Simulation summary

ωB97X-D3(BJ) predicts that the gas-phase silylation Sc(MeCp)3 + SiH4 → Sc(MeCp)2(SiH3) + MeCpH (MeCpH: 1-methylcyclopentadiene) has a r(Sc–Si) for the bond formed in the first product of 2.70 Å, a Mayer bond order of the new Sc-Si bond in the first product of 0.85, a Hirshfeld stockholder charge on the first product's scandium atom of 0.37 e, a length of the newly formed H–C bond in the second product of 1.11 Å and a H–C Mayer bond order in the second product (new bond) of 0.92.